DFT results

1. α-cristobalite SiO2(101) with 4.9 single silanols per nm², C atom (in a molecule with no bond to the surface; bonded to 2 C and S) of intact adsorbed PhSH, coverage 0.61 per nm²: PBEsol ΔSCF on r2SCAN+rVV10 geometries (remark: its lab check passed, but had no case like this) core-level C 1s binding energy (from the vacuum level of the adsorbate-free surface, calibrated to one measured line) 291.22 eV